First-principles data

1. amorphous InGaZnO4, Ga atom (with a share of the trapped electrons; neighbours O at 1.85, 1.86 and 1.93 Å; nearest metal Zn at 2.55 Å; 3.03 Å from the defect) at interstitial H (charge -1; as a hydroxyl; nearest metals Zn at 2.5 Å, Zn at 2.5 Å, Ga at 2.7 Å, In at 2.9 Å and Ga at 3.0 Å): r²SCAN (remark: a learned potential made the glass; it may ionize in a larger cell; metals trap two of the electrons, and in HSE06 such forms are almost never as stable as charge +1) excess s-electron population in the atomic sphere over that of the same atom in the absence of the defect 0.11